Hf3RhPd2Al3(10-10) (space group P-62m), 6.2 Å thick by PBEsol → DOS within ~0.2 eV of EF 1.089 states/eV per atom